Computed values

* TbNaP$_{2}$S$_{6}$ (space group P-1, no. 2), (101) slab, outermost layer 2 S, subsurface S, from the bulk band edges: r2SCAN (remark: 4f levels left out) electron affinity 3.3 eV
* cristobalite-like GeSe$_{2}$ (space group I-42d, no. 122), Ge on the Se site, growth conditions most conducive to defect formation: r2SCAN+rVV10 with HSE06 band edges (remark: further charges may be stable) formation energy with Fermi level at valence band top (charge +2) 0.29 eV, formation energy with Fermi level at valence band top (charge +1) 1.14 eV, formation energy with Fermi level at valence band top (charge 0) 1.27 eV, formation energy with Fermi level at valence band top (charge -1) 2.87 eV, formation energy with Fermi level at valence band top (charge -2) 4.41 eV
* SmFe3(BO3)4 (space group R32), (10-11) surface, ending in O over O and B, from the bulk band edges: r2SCAN+U (remark: 4f levels left out) ionization potential 7.1 eV
* hexagonal GdH$_{3}$ (space group P-3c1, no. 165), (10-10) slab, outermost layer GdH$_{3}$, subsurface H, from the bulk band edges: HSE06 electron affinity 2.3 eV
* Ga$_{7}$BN$_{8}$ (space group Cm, no. 8), interstitial Ga: HSE06 (remark: further charges may be stable) emission width at 300 K (hole capture at charge +2) 0.82 eV
* monoclinic HfO2 (space group P21/c), W on Hf's site next to a vacancy of O: r2SCAN transition level above valence band (+4/+3) 1.60 eV, transition level above valence band (+3/+2) 2.41 eV, transition level above valence band (+2/+1) 2.50 eV, transition level above valence band (+1/0) 3.04 eV, transition level above valence band (0/-1) 3.85 eV, transition level above valence band (-1/-2) 4.00 eV
* BiVO4 (space group Pbcn), (011) surface, ending in BiO (out of BiVO2) over O, VO (out of BiVO2) and O: r2SCAN tensile surface stress averaged over directions 0.3 N/m
* Bi$_{3}$O$_{2}$S$_{3}$ (space group I4/mmm, no. 139), F-on-O substitution, growth conditions most conducive to defect formation: r2SCAN+rVV10 with HSE06 band edges (remark: further charges may be stable) formation energy with Fermi level in mid gap 0.02 eV
* monoclinic ZrO$_{2}$ (space group P2$_{1}$/c, no. 14), vacancy–Sr complex (Vac$_\text{O}$–Sr$_\text{Zr}$): PBE0 (remark: at or just beyond a band edge in HSE06) transition level above valence band (-2/-3) 5.66 eV, transition level below conduction band (-2/-3) 0.31 eV
* TlSbTe2 (space group R-3m), (10-14) surface, ending in Te over TlSb: r2SCAN+rVV10 surface energy 0.3 J/m²
* orthorhombic La$_2$ScTaO$_7$ (space group Imma), point defect $\mathrm{V_{Ta}}^{0}$, under tantalum-rich conditions: r2SCAN unrelaxed formation energy 19.94 eV, change of net moment 1 μB
* CdCuAgSiTe$_{4}$ (space group I-4, no. 82), P-on-Si substitution: r2SCAN+rVV10 with HSE06 band edges unpaired electrons (charge +1) 0.00, unpaired electrons (charge 0) 1, unpaired electrons (charge -1) 0.00
* Ba2NH (space group R-3m), N vacancy: r2SCAN with HSE06 band edges (remark: further charges may be stable) emission width at 300 K (hole capture at charge +1) 0.36 eV
* VCa$_{3}$N$_{3}$ (space group Cmcm, no. 63), H at an interstitial site: HSE06 transition level above valence band (+1/0) 0.95 eV, transition level below conduction band (+1/0) 0.94 eV
* GdTi$_{x}$Al$_{1-x}$O$_{3}$ (x = 0.125) (space group Pnma, no. 62), randomly mixed alloy: r2SCAN+U mean sizes of spin moments in atomic spheres (Gd) 6.86 μB, mean sizes of spin moments in atomic spheres (Ti) 0.63 μB
* TaAlO$_{4}$ (space group Pbcn, no. 60), (110) slab, outermost layer O, subsurface Al, from the bulk band edges: r2SCAN electron affinity 3.9 eV
* beta-Ga2O3 (space group C2/m), Ge on Ga's site next to N on O's site: HSE06 (remark: the host may rearrange around Ge_Ga–N_O(+3)) net spin moment (charge +3) 1 μB
* ScSi (space group Pnma), (100) surface, ending in Sc over Si: r2SCAN tensile surface stress averaged over directions 0.1 N/m
* Nb$_{3}$SBr$_{7}$ (space group P3m1, no. 156), H at an interstitial site: r2SCAN+rVV10 with HSE06 band edges unpaired electrons (charge +1) 0.00, unpaired electrons (charge 0) 1, unpaired electrons (charge -1) 0.00
* Sc$_{8}$CO$_{3}$N$_{3}$ (space group R-3m, no. 166), (0001) slab, outermost layer Sc, subsurface 3 N and, on the other side, outermost layer 3 Sc, subsurface CO$_{3}$: r2SCAN mean surface energy 2.31 J/m², mean tensile surface stress averaged over directions 0.3 N/m
* Te$_{2}$SO$_{7}$ (space group Pmn2$_{1}$, no. 31), (100) slab, outermost layer O, subsurface Te, from the bulk band edges: r2SCAN+rVV10 ionization potential 7.1 eV
* Fe2Al3Si3 (space group P21/c), dilute Bi solute: r2SCAN (remark: it replaces Si) heat of solution at saturation 2.08 eV, change of volume 12.2 Å³ per solute atom
* ordered Zr$_{0.125}$Ti$_{0.875}$N (space group Fm-3m, no. 225), isolated P solute atom: r2SCAN (remark: it replaces N) heat of solution at saturation 2.83 eV, change of volume 11.3 Å³ per solute atom
* Cs2TaCl6 (space group Fm-3m), (111) surface, ending in Cs over 3 Cl, from the bulk band edges: HSE06 electron affinity 3.1 eV